Computed values

With DFT (r2SCAN), we obtain for the Σ49 (853)[-111] symmetric tilt grain boundary in bcc W (remark: not checked against measurements) an ideal work of separation referenced to relaxed pristine surfaces of 5.16 J m-2 and a W_sep (perfect crystal, cleaved on the boundary planes) of 7.64 J m-2.